DD-RSH-CAM with spin-orbit coupling gives Mg2Cd2Te3Se (C2) a theoretical DD-RSH-CAM minimum direct gap minus fundamental gap of 0.00 eV. DD-RSH-CAM with spin-orbit coupling predicts that the barium lanthanum oxide Ba$_{3}$La$_{4}$O$_{9}$ (Cc, no. 9) has a theoretical DD-RSH-CAM minimum direct gap minus fundamental gap of 0.00 eV.